Calculated properties

Cl-Si(100)(2×1) with one Si-Cl bond on each dimer atom, one impact of a neutral 25 eV Ar atom, incident along the normal, on a line that passes 0.51 Å from Cl 1.9 Å above the top and 0.27 Å from Si at the top, slab at 0 K, depths below the host's highest atom, negative above it | r2SCAN molecular dynamics (remark: one trajectory, not a mean) | kinetic energy of the substrate at t = 45.9 fs 18.95 eV | kinetic energy of the substrate at t = 63.7 fs 15.32 eV | kinetic energy of the substrate at t = 87.9 fs 11.37 eV | kinetic energy of the substrate at t = 116 fs 8.58 eV | kinetic energy of the substrate at t = 200 fs 8.04 eV | kinetic energy of the substrate at t = 242 fs 8.29 eV
bare (110) face of W, one impact of a neutral 15 eV Ar atom, incident along the normal, on a line that passes 0.87 Å from W at the top and 0.84 Å from W 2.1 Å below the top, slab at 0 K, depths below the host's highest atom, negative above it | r2SCAN molecular dynamics (remark: one trajectory, not a mean) | kinetic energy of the substrate at t = 162.3 fs 2.11 eV | kinetic energy of the substrate at t = 246.3 fs 2.41 eV
bare (111) face of Pt, one impact of a neutral 4 eV Xe atom, incident at 45° from the normal, on a line that passes 1.61 Å from Pt at the top and 1.20 Å from Pt at the top, slab at 0 K, depths below the host's highest atom, negative above it | r2SCAN molecular dynamics (remark: one trajectory, not a mean) | kinetic energy of the substrate at t = 1.3 fs 0.00 eV | kinetic energy of the substrate at t = 27.2 fs 0.00 eV | kinetic energy of the substrate at t = 53.6 fs 0.00 eV | kinetic energy of the substrate at t = 80.1 fs 0.00 eV | kinetic energy of the substrate at t = 107.2 fs 0.02 eV | kinetic energy of the substrate at t = 130.8 fs 0.18 eV
fluorinated m-HfO2(-111) slab with F coverage of 18.3 nm⁻², one impact of a neutral 25 eV F atom, incident along the normal, on a line that passes 1.14 Å from F 1.0 Å above the top and 1.30 Å from Hf 0.5 Å below the top, slab at 0 K, depths below the host's highest atom, negative above it | r2SCAN molecular dynamics (remark: one trajectory, not a mean) | kinetic energy of the substrate at t = 0.6 fs 0.00 eV | kinetic energy of the substrate at t = 4.5 fs 0.00 eV | kinetic energy of the substrate at t = 8.5 fs 0.00 eV | kinetic energy of the substrate at t = 12.6 fs 0.45 eV | kinetic energy of the substrate at t = 17 fs 3.41 eV | kinetic energy of the substrate at t = 21.6 fs 4.22 eV